At the r²SCAN+U level, BiFeO4 in No. 18 shows a net spin moment of 0.00 μB/atom.

According to r²SCAN, Cu3ZrF13 in Cm has a volume of 13.7 Å^3/atom.